Q: What does DFT (r2SCAN) give for Ta$_{2}$NiBe$_{3}$ (space group R$\bar{3}$m)?
A: The average volume per atom is 11.7 Å³ per atom.

Task: estimate the DFT (r2SCAN) result for Zr$_{3}$AlC (space group Cmcm).
Answer: average volume per atom 18.2 Å³ per atom